Compound	Symmetry	Method	Result
stannous phosphite	Cc, No. 9	r2SCAN+rVV10	average Bader charge of Sn 1.51 e; average Bader charge of H -0.59 e; average Bader charge of P 3.67 e; average Bader charge of O -1.53 e
CaYGa3	Cmcm	r2SCAN	elastic stiffness C44 52.5 GPa; elastic stiffness C55 50.1 GPa; elastic stiffness C66 38.2 GPa
nickel titanium trioxide	R3c, No. 161	r2SCAN+U shifted to the HSE06 gap	static index of refraction (electronic only) 2.26; optical permittivity ε_opt 5.12; n at 589 nm 2.35; static electronic birefringence 0.118; birefringence Δn at 589 nm 0.133; Abbe no. 21
Tl2Po5	C2/m, No. 12	HSE06	calculated band gap 0.00 eV